First-principles data

According to r2SCAN on HSE06 geometries, the Ti–Zr complex (Ti_Hf–Zr_Hf) in ferroelectric orthorhombic HfO2 (charge -2, spin 1, about C1 symmetry, nucleus: Zr with 7 O at 2.03 to 2.35 Å, part of the defect, 3.67 Å from the atom with the most spin) (remark: hardly checked against measurements for such a metal; the isotropic part is numerically unsure by about 3 MHz; the electron may be partly the host's own; the isotropic part lacks core polarization; in a test radical the isotropic part was over 25% off the all-electron value) has an isotropic ⁹¹Zr hyperfine coupling a of 2.17 MHz.
At the DFT (r2SCAN) level, Cd diffusion via vacancies in Ni2Si [Pnma, #62] (Ni-site species + V_Ni pair, cell setting with b < a < c) (remark: not checked against measurements; activation energies built on it missed their lab check) shows a migration barrier (along [100]) of 1.44 eV, a upper bound on the migration barrier (within the (001) plane) of 1.46 eV, a upper bound on the migration barrier (in all three dimensions) of 1.82 eV and a top of the highest hop in which the guest moves (above the lowest guest-vacancy pair) of 1.12 eV.
According to r2SCAN+rVV10, an O vacancy with 2 N in place of 2 O beside it near the interface of amorphous HfO2 on monolayer WSe2 (a-HfO2 side of interface 1, d = 2.0 Å) (remark: one site in one model; the defect moves or rebonds away from this site; includes a wider rearrangement of the stack; a lower structure may be missing; a nearby site is lower; a lower state of another sort isn't counted; not checked against measurements) has a passivation reaction energy (negative if exothermic) exchanging atoms with N2 molecules and O2 molecules (Fermi level at mid-gap of monolayer WSe2) of 7.17 eV.
According to hybrid DFT (HSE06), an Au-for-B substitution (Au_B) in Al7BN8 [Cm, #8] (alloy with an ordered atomic arrangement) has a distance from the Au atom to its nearest neighbour, N (charge -2) of 2.23 Å and a displacement of the Au atom from the lattice site (charge -2) of 0.14 Å.